Simulation summary

Crystal & Symmetry & System & Theory & Remark & Result \\
\hline
Sr2H3B5O11 & C2 & fluorine substituting for oxygen (site 6 of 6), substituted fraction x = 1/22 & PBEsol & doubtful: the result may have an error that comes from the set-up or the analysis & largest atomic spin magnetic moment 0.041 μB \\
ZrNbW2N4 & P-6m2 & (11-20) surface, 4.4 Å film & r2SCAN & - & E_surf 2.07 J m⁻² \\
Ti2NbIn & P4/mmm & - & PBEsol & - & D(E) averaged from about 0.4 eV below to about 0.4 eV above EF 1.058 states/eV per atom \\
MoTaAs3 & C2/m & - & MACE-MPA-0 (machine-learned potential) & - & Voigt–Reuss–Hill shear modulus 74.55 GPa; isotropic Young's modulus in the Voigt–Reuss–Hill (VRH) scheme 187.7 GPa; maximum phonon frequency at Γ (simulation cell) 245.4 cm⁻¹; Poisson's ratio (Voigt–Reuss–Hill average) 0.259; polycrystalline longitudinal elastic wave velocity vl 5.008 km s⁻¹; polycrystalline shear wave velocity 2.856 km s⁻¹ \\
Al2CO & I-42d & fluorine substituting for oxygen, substituted fraction x = 1/8 & MS2 & doubtful: it includes the strain energy of another functional's geometry & ΔE_sub 2.85 eV \\
Rb2TiCl4Br2(100) & I4/mmm & 3.6 Å thick film & r²SCAN+D3(BJ)-ATM & - & EA 4.66 eV \\
Pt4Ag & I4/m & (100) surface, 9.4 Å film & r2SCAN & - & E_surf 1.97 J m⁻² \\
UNi2Ge2 & I4/mmm & lanthanum substituting for uranium, substituted fraction x = 1/6 & PBEsol & - & ΔE_sub -1.54 eV \\
Si4CGe3(11-20) & P3m1 & 5.5 Å thick film & rev-vdW-DF2 & - & vacuum work function 5.01 eV \\
KNa2P(100) & Pmmn & 19.6 Å thick film & r2SCAN & - & calculated band gap 0.48 eV \\
Y8GaSb3Te4 & R-3m & neutral boron interstitial, 32-atom simulation cell & r2SCAN & - & D(E) averaged from about 0.4 eV below to about 0.4 eV above EF 0.297 states/eV per atom \\
Zr6TeSSe10 & P1 & - & HSE06 & doubtful: it includes the strain energy of another functional's geometry & ΔEf -1.53 eV/atom \\
MnFe2Ga(010) & Immm & 10.0 Å thick film & HSE06 & - & D(E) averaged from about 0.2 eV below to about 0.2 eV above EF 0.279 states/eV per atom; spin polarization around the Fermi energy -2.52 %; largest atomic spin magnetic moment 4.278 μB \\
Nb4Au(001) & C2/m & 21.7 Å thick film & r2SCAN & - & ⟨dNN⟩ 2.699 Å; z_max − z_min of the slab's atomic positions 20.84 Å; separation of the closest pair of atoms 2.478 Å \\
BiSb2GaTe6 & P1 & two-dimensional (2D) nanosheet, 2-layer-thick film & HSE06 & - & calculated band gap 0.90 eV \\
Zr3RhGa5(10-10) & P-62m & 17.2 Å thick film & HISS & doubtful: it includes the strain energy of another functional's geometry & E_surf 1.64 J m⁻² \\